DFT results

Formula & Symmetry & Case & Functional & Remark & Result & measured \\
\hline
LaLuZrGa2 & I-4m2 & at 8 GPa & r²SCAN+SOC & - & cell volume per atom 22.6 Å³ per atom & - \\
PtPdGe4 & P4/mmm & - & DFT (PBEsol) & without LO-TO splitting & top zone-centre optical mode 207 cm⁻¹ & - \\
As$_2$Cd & I4$_1$22 & uniaxial strain ε = -0.75% along [110] & r2SCAN meta-GGA & - & calculated smallest direct gap 1.165 eV & - \\
CsLaS$_2$ & R-3m & - & r2SCAN meta-GGA & - & cell volume per atom 32.9 Å³ per atom & - \\
RhGe2 & Fm-3m & - & HSE06 hybrid DFT & - & N(E) within ~0.2 eV of E$_F$ 0.320 states/eV per atom; ⟨v$_F$⟩ 9.148 10⁵ m/s & - \\
BrSSb & C2/m & - & rVV10 & without LO-TO splitting & top zone-centre optical mode 291 cm⁻¹ & - \\
Ge$_2$IrPt$_5$Si & Amm2 & - & r2SCAN meta-GGA & - & cell volume per atom 15.3 Å³ per atom & - \\
Mg$_3$Se$_4$Zn & R-3m & at a pressure of 2.5 GPa & PET-OMat-S (machine-learned potential) & - & direction-averaged lattice contribution to the thermal conductivity at 300 K 1.528 W/m-K; phonon thermal conductivity perpendicular to the c-axis at 300 K 1.549 W/m-K; phonon thermal conductivity along the c-axis at 300 K 1.485 W/m-K; mean κ$_{lat}$ of the monoisotopic crystal at T = 300 K 1.541 W/m-K & - \\
Ga$_3$InS$_6$ & R3 & - & HSE06 hybrid DFT & - & calculated energy band gap 1.39 eV & - \\
AgAsF$_4$ & P4/mmm & - & RPA@r²SCAN & - & formation energy from the elements -1.53 eV atom⁻¹ & - \\
wurtz-stannite Cu$_2$S$_4$SiZn & - & uniaxial strain ε = +2.25% along [001] & r²SCAN+D3(BJ)-ATM & - & calculated energy band gap 1.73 eV & unstrained Cu2S4SiZn (orthorhombic, wurtzite-derived, Pmn21): band gap = 3.04 eV \\
HfIr$_4$Ti$_3$Y$_2$ & C222 & uniaxial strain ε = -0.8% along [100] & PET-OMAD-S (machine-learned potential) & without LO-TO splitting & top zone-centre optical mode 322 cm⁻¹ & - \\